| Crystal | Symmetry | Method | Remark | Result |
|---|---|---|---|---|
| CaPtN | P4/mmm | DFT-PBEsol | doubtful | λ 0.133 |
| MgZr<sub>3</sub>Zn<sub>2</sub>NiAl<sub>2</sub> | Amm2 | DFT-r2SCAN | doubtful | λ 0.364; mean free path l<sub>e</sub> of conduction electrons at 300 K 4.480 nm |
| Cu<sub>3</sub>Al | Pmm2 | DFT-r2SCAN | - | λ 0.229; mean free path l<sub>e</sub> of conduction electrons at 300 K 20.19 nm |
| Sc3MgO | Pm-3m | DFT-r2SCAN | - | λ 0.206; mean free path l<sub>e</sub> of conduction electrons at 300 K 8.085 nm |